Calculations on a free-standing ZrO$_2$ slab (parent phase: polar orthorhombic Pca21, orientation: (111), cation layers: 5) (polar c axis, coverage of 4 H$_2$O per 46 Å² on each face) with r²SCAN on r²SCAN+rVV10 geometries (remark: not checked against measurements) yield an E(parent bulk) − E(monoclinic P21/c bulk) of 50.0 meV per cation. With LAK on r²SCAN geometries, we obtain for an H atom (neighbours Ga at 1.65 Å (which has 3 O), Zn at 1.94 Å (3 O); nearest O at 2.65 and 2.81 Å) at an O vacancy holding one H (charge +1; as H on metal; the missing O was bonded to 2 Ga and 2 Zn; nearest metals Ga at 1.9 Å, Zn at 2.1 Å, Zn at 2.5 Å, Ga at 3.0 Å and Zn at 3.1 Å) in amorphous In-Ga-Zn-O (In:Ga:Zn = 1:3:6) (remark: such values missed their lab check, which had only other elements; a learned potential made the glass) a C_Q(²H) of 0.050 MHz and an EFG tensor asymmetry of 0.55. With DFT (PBEsol), we obtain for O-deficient orthorhombic Pca2_1 ZrO$_2$ with uncompensated vacancies on 1.56% of the O sites (σ = 0, Zr$_{32}$O$_{63}$ supercell) (remark: not checked against measurements) an a lattice parameter of 5.255 Å, a cell parameter b of 5.051 Å and a lattice constant c of 5.062 Å. Calculations on a tetragonal P4mm BaTiO$_3$(001) ferroelectric capacitor with Pt(001) electrodes under short-circuit boundary conditions (13 cation planes thick, ending in TiO2, fcc Pt strained to fit the film, abrupt single-domain model) with TASK on r²SCAN+rVV10 geometries (remark: the same calculation in HSE06 missed its lab check; carriers spilled into the film in r2SCAN+rVV10, so barriers and fields reflect a pinned band edge, not the interface) yield an electron Schottky barrier height with polarization pointing away from the interface of 0.34 eV, an electron SBH at the interface on the head side of the polarization vector of -0.30 eV, a Φ$_p$ (P pointing away from the interface) of 2.26 eV and a φ$_{Bp}$ at the interface where P points from the film into the electrode of 2.90 eV. Calculations on an In atom (neighbours O at 2.05, 2.10, 2.12, 2.13 and 2.19 Å; nearest metal Ga at 2.84 Å) in a-InGaZnO$_4$ (low density, 4.75 g/cc) (pristine, quenched model 1) with HSE06 ΔSCF on r²SCAN geometries (remark: not checked against measurements; a learned potential made the glass) yield an In 3d BE shift vs. mean In BE of the defect-free film of -0.04 eV. Calculations on an In atom (bonded to 5 O; to 6 O without the defect; 2.40 Å from the defect) at an O vacancy (charge +2; the missing O was bonded to 2 In and 1 Ga; nearest metals In at 2.3 Å, In at 2.4 Å, Ga at 2.6 Å, Zn at 3.4 Å and Ga at 3.5 Å) in amorphous In-Ga-Zn-O (In:Ga:Zn = 3:1:2) with LAK on r²SCAN geometries (remark: such values missed their lab check, which had only other elements; a learned potential made the glass) yield an indium-115 quadrupolar coupling C_Q of -175 MHz. Calculations on Cl at the Σ5 (210)[001] symmetric tilt grain boundary in fcc Cu (substituting for Cu 0.9 Å from the boundary plane, one solute atom per 0.86 nm²) with DFT (r2SCAN) (remark: this method missed its lab check) yield a ΔE$_{seg}$ (bulk Cu substitutional reference, negative = exothermic segregation) of -0.80 eV. With r²SCAN on HSE06 geometries, we obtain for a B–N defect pair (B$_{Ga}$–N$_{i}$) in alpha-GaN (charge 0, spin 1/2, about Cs symmetry, nucleus: Ga with 4 N at 1.94 to 1.97 Å, 4.28 Å from the atom with the most spin, mean of 2 alike) (remark: the isotropic part lacks core polarization; in a test radical the isotropic part was over 25% off the all-electron value) an A$_{iso}$(⁶⁹Ga) of 16.9 MHz and a ⁶⁹Ga anisotropic hyperfine parameter b (A∥ = a + 2b) of 1.75 MHz. Calculations on the reaction O-H* + SiMe3(NEt2) → O-SiMe3* + HNEt2 (SiMe3(NEt2) = (diethylamino)trimethylsilane) on methylated amorphous SiO$_2$ with 2.8 Si-CH$_3$/nm² and 1.4 OH/nm² (model of SiOCH) (1.45 nm² periodic slab model) with r²SCAN+rVV10 (remark: not checked against measurements; one patch of a glass that a learned potential made; the slab may have a lower form) yield a ΔE$_r$ for forming the adsorbed products from the non-interacting reactants of -1.47 eV, a ΔE$_{rxn}$ (separated reactants → separated products) of -1.04 eV and a product desorption energy of 0.43 eV. Calculations on the second transition state in the aqueous cleavage of the Si-H bond of Si(GeH3)F2-H (a cluster model of SiGe) by HF2⁻ (3 further explicit waters, etchant at 1 mol/L, associative path; at this point: Si-F forms and H transfer) with ωB97M-V/SMD//B3LYP-D4 yield a Wiberg bond index of the Si–H bond to the leaving group of 0.82, a charge of the central Si in Knizia's intrinsic atomic orbital scheme of 1.43 e, an intrinsic atomic orbital (IAO) charge of the departing hydrogen of -0.26 e and a Wiberg bond index (WBI) for the incipient Si–F bond of 0.18. With CCSD(T)//ωB97X-D3(BJ), we obtain for the gas-phase oxidative addition NiCl2 + Si2H6 → Ni(SiH3)2Cl2 (remark: the same calculation in ωB97M-V missed its lab check on transition metals' reaction enthalpies; a large T1 diagnostic) an enthalpy of reaction at 298 K of -65.9 kJ/mol. Calculations on dissociative electron capture by gaseous HfF$_3$ to give HfF$_2$⁻ and atomic fluorine with r²SCAN-D4//ωB97X-D3(BJ) (remark: not checked against measurements) yield a thermodynamic energy threshold E$_{thr}$ at 0 K of 6.10 eV. Calculations on polar orthorhombic HfO$_2$ (space group 29) with cation-site Be at 3.12% and compensating O vacancies on 1.56% of the O sublattice ((111) film, equibiaxial strain +2%, one SQS realization, cell contents Hf$_{31}$BeO$_{63}$) with DFT (PBEsol) (remark: not checked against measurements) yield an a lattice parameter of 5.275 Å, a cell parameter b of 5.077 Å and a lattice constant c of 5.057 Å. Calculations on Ti-adsorbed hcp Ru(10$\bar{1}$0) surface with one Ti adatom per surface cell (termination with d₁₂ = 0.78 Å as cut, surface area per cell 92 Å²) with LAK + Boltzmann transport (remark: the same calculation in r2SCAN missed its lab check) yield a diffusivity of surface scattering, 1 - p (0 if perfectly specular) of 0.709, a surface-scattering contribution to the resistivity–thickness product per surface, thick-film limit, averaged over current directions of 4.79 μΩ cm nm, a (ρ − ρ$_{bulk}$)·d per surface of a thick film, current parallel to [1$\bar{2}$10] of 6.09 μΩ cm nm, a (ρ − ρ$_{bulk}$)·d per surface of a thick film, current parallel to [0001] of 3.49 μΩ cm nm, a diffuse-scattering cross-section of a single defect of 23.3 Å² and a resistivity-thickness product increment from surface defects, per unit areal density (1 nm⁻²), referenced to the clean surface of 1.58 μΩ cm nm. With CCSD(T)//PBE0-D3(BJ), we obtain for the gas-phase reaction InH2(OiPr) → InH + iPrOH (remark: not checked against measurements) a reaction enthalpy at 298 K of 32.9 kJ/mol. With a collision-limit estimate on CCSD(T)//PBE0-D3(BJ) with Lindemann falloff, we obtain for the gas-phase reaction Al(CH3CH(CH3)O)(N(CH3)2)2 → Al(CH3CH(CH3)O)(N(CH3)2) + N(CH3)2 (remark: not checked against measurements) a log10 of an upper bound on the rate constant in s⁻¹ at 300 °C, in 100 Pa of N$_2$ of -14.9.